Simulation summary

Na5NpO6 (C2/m) by PBEsol -> lowest optical phonon frequency at Γ (imaginary shown as negative) 56.43 cm-1, mean clamped-ion dielectric constant 3.412, isotropically averaged refractive index n(λ → ∞) 1.847
zirconium tantalum aluminum carbide (Zr₃Ta₂AlC₂) (P3m1, No. 156) by PET-OMat-S (machine-learned potential) -> lowest optical phonon frequency at Γ (imaginary shown as negative) 33.03 cm-1
Ca₂Fe₂Cu intermetallic (Immm, No. 71) by PBEsol (remark: not the ground state) -> lowest optical phonon frequency at Γ (imaginary shown as negative) 110.4 cm-1
yttrium platinum oxide (Y₂Pt₂O₅) (P4₂/m, No. 84) by PBEsol -> lowest optical phonon frequency at Γ (imaginary shown as negative) 102.8 cm-1